Calculated properties

crystal & theory & electronic DOS in a window of about ±0.4 eV centered on the Fermi energy [states/eV per atom] \\
\hline
WC-type MoP & AM05 & 0.411 \\